DFT results

formula & symmetry & system & method & remark & result \\
\hline
Au & Fm-3m & substitutional Mo on the Au site at the (111) intrinsic stacking fault & PBEsol on r2SCAN geometries & not checked against measurements; this method finds another magnetic state & segregation energy (on the site nearest the fault plane, negative if bound) 0.116 eV; segregation energy (on the lowest site near the fault, negative if bound) 0.008 eV \\
GaSb & F-43m & H occupying an interstitial site at an APB on the (110) plane, q = +1 & HSE06 on r2SCAN geometries & not checked against measurements & segregation energy (on the lowest site in the fault, negative if bound) -0.689 eV \\
Al3Sc & Pm-3m & Fe substituting for Al at the (111) coherent twin boundary & r2SCAN & not checked against measurements & segregation energy (on the site nearest the fault plane, negative if bound) -0.080 eV; change in the fault energy per 1% of sites (estimated for a dilute random solution) -0.9 mJ/m² \\
Al & Fm-3m & Cu replacing Al at the peak of the γ-surface path for a 1/6[11-2] displacement on (111) & RPBE on r2SCAN geometries & not checked against measurements & segregation energy (on the site nearest the fault plane, negative if bound) 0.015 eV; segregation energy (on the lowest site near the fault, negative if bound) -0.018 eV \\